FePdSb<sub>4</sub> (P2<sub>1</sub>/c), (001)-oriented surface, thickness t = 12.8 Å by HSE06 (remark: doubtful: it includes the strain energy of another functional's geometry) → specific surface energy 0.5 J m-2
Sr<sub>5</sub>Mg (P-62m), (10-10)-oriented surface, thickness t = 6.1 Å by PET-OMat-S (machine-learned potential) → specific surface energy 0.3 J m-2